First-principles data

| crystal | space group | functional | calculated bandgap [eV] |
|---|---|---|---|
| Sb4(BO4)(PO4)3 | Cm | vdW-DF-cx | 0.29 |
| orthorhombic Ge8 Mn2 Nb9 | Pnma | DFT-r2SCAN | 0.00 |
| Ba3(AsO4)2 | R-3m | DD-RSH-CAM with spin-orbit coupling | 8.30 |
| monoclinic K2 O4 W1 | C2/m | DFT-HSE06 | 6.28 |